At the r²SCAN+rVV10 level, La2ScZrSb4 [P2/m] shows a formation energy per atom of -1.22 eV/atom.
According to r²SCAN, K7BaY2B15O30 [R32] has a 2p-projected electron count per B site in the occupied bands of 1.1, an occupied B 2p band centre relative to the VBM of -4.50 eV, a 2p-projected electron count per O site in the occupied bands of 5.0 and an occupied O 2p band centre relative to the VBM of -2.46 eV.
According to r²SCAN+rVV10, C6H9N5Pd [P-1] has a closest N–H contact distance of 1.02 Å, a closest C–H contact distance of 1.09 Å, a closest C–N contact distance of 1.16 Å and a closest Pd–C contact distance of 1.95 Å.
According to r²SCAN, Y3ZnIn2 [P-3m1] has a lightness (L*) of 80, an a* (CIELAB colour) of 1, a CIELAB b* of -1 and a C* of 1.
At the r²SCAN level, Hf2CoNi9 [P4/mmm] shows a site-projected magnetic moment of Co of 2.22 μB.
According to r²SCAN+U+rVV10, WTeBr9 [P21/m] has a bulk-to-shear modulus ratio of 1.92, a longitudinal sound velocity v_L of 2.05 km/s, a transverse acoustic velocity of 1.13 km/s, an average elastic wave velocity v_m of 1.26 km/s, a Debye temperature of 118 K and an amorphous limit of the lattice thermal conductivity of 0.24 W/(m K).
According to r²SCAN, ZrCo4Pt [F-43m] has a spectral position of the reflectivity minimum of 580 nm and a dip reflectivity R_dip of 50 %.
At the r²SCAN level, Ca3PtGa3Si2 [P-62m] shows an average interband ε₂ between 800 and 2500 nm of 17.